* Zn2MnAs2 (space group Pmmn): r2SCAN+rVV10 atomic volume 19.8 Å³ per atom
* Cd2Au4Sr (space group I4/mmm): r2SCAN atomic volume 21.1 Å³ per atom
* TcCoLi2O4 (space group Cm): r2SCAN+U atomic volume 9.3 Å³ per atom
* Au2TeS2 (space group P2/c): r2SCAN+rVV10 atomic volume 24.5 Å³ per atom